DFT results

Compound  Symmetry  System  Functional  Magnetic moment on the C atom [μ_B]  Magnetic moment on the H atom [μ_B]
Co  Fm-3m  C-H pair (interstitial C and interstitial H), 108-site supercell, 3.56 Å apart, sharing 1 host neighbour, C beside 6 Co, H beside 6 Co  r²SCAN  0.14  0.01